According to r2SCAN+rVV10, MgScInTe₃ [#63] has an electron mass parallel to the a-axis of 0.54 mₑ, a me* along b of 0.58 mₑ and an electron mass parallel to the c-axis of 2.5 mₑ.